AM05 predicts that a neutral missing O atom (next to 1 Ti and 1 Zr) in Pb₂ZrTiO₆ [Pmm2, No. 25] (supercell size: 30 atoms, reference: pure elements) (remark: doubtful: it includes the strain energy of another functional's geometry) has an E_f of 5.15 eV.

DFT-LDA gives neutral antisite Zr on the Sn sublattice in Zr₆AlSn [Pm-3, No. 200] (supercell size: 32 atoms, reference: pure elements) (remark: doubtful: it includes the strain energy of another functional's geometry) an E_f of 1.38 eV.

MACE-MPA-0 (machine-learned potential) gives a neutral O vacancy (site 1 of 3) in ZrTi3O8 [C222] (36-atom cell, from the pure elements) an E_f of 4.73 eV.

r²SCAN predicts that a neutral missing Si atom (site 1 of 4) in Sn₂Si₄C₅Ge [P3m1, No. 156] (supercell size: 36 atoms, reference: pure elements) (remark: doubtful) has an E_f of -0.97 eV.

PET-MAD-S 1.6 (machine-learned potential) gives a neutral In-on-Sc antisite in ScInN2 [I41/amd] (32-atom cell, from the pure elements) an E_f of 4.63 eV.

r2SCAN+rVV10 predicts that neutral antisite Si on the Ge sublattice in zinc blende SiGe (32-site supercell, μ_Ge at the Ge-rich limit) has an E_f of -0.05 eV.

PET-OMAD-S (machine-learned potential) gives a neutral missing Si atom (site 3 of 4) in SnSi₇ [P-4m2, No. 115] (32-site supercell, μ_Si at the Si-rich limit) an E_f of 3.29 eV.

PET-MAD-S 1.6 (machine-learned potential) predicts that a neutral missing C atom in Ti₃CN₂ [C2/m, No. 12] (supercell size: 30 atoms, reference: pure elements) has an E_f of 1.09 eV.

DFT-LDA gives a neutral Zr vacancy in ZrMoN2 [P-6m2] (36-atom cell, from the pure elements) (remark: doubtful: it includes the strain energy of another functional's geometry) an E_f of 2.10 eV.

PET-OMat-S+D3(BJ) (machine-learned potential) predicts that a neutral Se vacancy (3-fold site) in BiSbSeTe2 [P1] (30-atom cell, from the pure elements) has an E_f of 1.83 eV.

GGA-PBE gives neutral antisite Zr on the Ge sublattice in ZrTiGe₂Si₂ [F222, No. 22] (supercell size: 36 atoms, reference: pure elements) an E_f of 0.88 eV.

GGA-PBE gives a neutral interstitial N atom in Fe₂Ni [I4/mmm, No. 139] (27-site supercell, μ_Ni at the Ni-rich limit) an E_f of -0.09 eV.